Mn3Ga2O8 in C2/m by r²SCAN+U (remark: without LO-TO splitting) -> maximum zone-center phonon frequency (no LO-TO splitting) 767 cm⁻¹
SrRuO3 in P63mc by PBEsol+U (remark: has imaginary modes; without LO-TO splitting) -> maximum zone-center phonon frequency (no LO-TO splitting) 684 cm⁻¹
LaGaO3 (lanthanum gallate) in Imma by r²SCAN (remark: without LO-TO splitting) -> maximum zone-center phonon frequency (no LO-TO splitting) 718 cm⁻¹
Ba3Bi2RuO9 in P-3c1 by r²SCAN (remark: has imaginary modes; without LO-TO splitting) -> maximum zone-center phonon frequency (no LO-TO splitting) 613 cm⁻¹
RbCu3S2 in C2/m by r²SCAN (remark: without LO-TO splitting) -> maximum zone-center phonon frequency (no LO-TO splitting) 322 cm⁻¹
N2TeS2 in C2/m by r²SCAN+rVV10 (remark: without LO-TO splitting) -> maximum zone-center phonon frequency (no LO-TO splitting) 2400 cm⁻¹
Rb3IO5 in Cmcm by r²SCAN (remark: has imaginary modes; without LO-TO splitting) -> maximum zone-center phonon frequency (no LO-TO splitting) 765 cm⁻¹
Ba4CaCu3O9 in Pm-3n by r²SCAN (remark: without LO-TO splitting) -> maximum zone-center phonon frequency (no LO-TO splitting) 707 cm⁻¹
BiMgAuTe3 in P21/m by r²SCAN+rVV10 (remark: has imaginary modes; without LO-TO splitting) -> maximum zone-center phonon frequency (no LO-TO splitting) 263 cm⁻¹
ScSiSe3 in R-3 by r²SCAN+rVV10 (remark: without LO-TO splitting) -> maximum zone-center phonon frequency (no LO-TO splitting) 571 cm⁻¹
TeSe2 in C2/m by r²SCAN+rVV10 (remark: has imaginary modes; without LO-TO splitting) -> maximum zone-center phonon frequency (no LO-TO splitting) 254 cm⁻¹
LaAg2BiS4 in P2/m by r²SCAN (remark: has imaginary modes; without LO-TO splitting) -> maximum zone-center phonon frequency (no LO-TO splitting) 273 cm⁻¹
AgCuCo2F8 in Cmmm by r²SCAN+U (remark: has imaginary modes; without LO-TO splitting) -> maximum zone-center phonon frequency (no LO-TO splitting) 475 cm⁻¹
Cu2HgSiSe2S2 in C2 by r²SCAN (remark: without LO-TO splitting) -> maximum zone-center phonon frequency (no LO-TO splitting) 483 cm⁻¹
alpha-MnB2O4 by r²SCAN+U (remark: without LO-TO splitting) -> maximum zone-center phonon frequency (no LO-TO splitting) 1181 cm⁻¹
Hf6Ni16Ge7 in Fm-3m by r²SCAN (remark: without LO-TO splitting) -> maximum zone-center phonon frequency (no LO-TO splitting) 321 cm⁻¹
LaMnTeO6 in C2/c by r²SCAN+U (remark: without LO-TO splitting) -> maximum zone-center phonon frequency (no LO-TO splitting) 737 cm⁻¹
Ba2LaInSe5 in Cmc2_1 by r²SCAN+rVV10 (remark: without LO-TO splitting) -> maximum zone-center phonon frequency (no LO-TO splitting) 244 cm⁻¹
Li2HfF6 (lithium hexafluorohafnate) in P-31m by r²SCAN (remark: without LO-TO splitting) -> maximum zone-center phonon frequency (no LO-TO splitting) 591 cm⁻¹
MgAsS3 in C2/m by r²SCAN+rVV10 (remark: without LO-TO splitting) -> maximum zone-center phonon frequency (no LO-TO splitting) 432 cm⁻¹
CaY2F8 in Fmm2 by r²SCAN (remark: without LO-TO splitting) -> maximum zone-center phonon frequency (no LO-TO splitting) 496 cm⁻¹
C24H20BRb (rubidium tetraphenylborate) in I-42m by r²SCAN+rVV10 (remark: without LO-TO splitting) -> maximum zone-center phonon frequency (no LO-TO splitting) 3168 cm⁻¹
Sr2VS4 in Pnn2 by r²SCAN+rVV10 (remark: without LO-TO splitting) -> maximum zone-center phonon frequency (no LO-TO splitting) 463 cm⁻¹
BaSrCaMgSi2O8 in P3m1 by r²SCAN (remark: has imaginary modes; without LO-TO splitting) -> maximum zone-center phonon frequency (no LO-TO splitting) 1031 cm⁻¹